Simulation summary

At the HSE06 level, Sc_Nb in Nb28.57O71.43 glass (remark: this method failed its lab check; a learned potential made the glass) shows a CTL standard deviation across sites, (0/-1), relative to E_VBM of 0.19 eV, a CTL standard deviation across sites, (-1/-2), relative to E_VBM of 0.24 eV and a CTL standard deviation across sites, (0/-2), relative to E_VBM of 0.14 eV.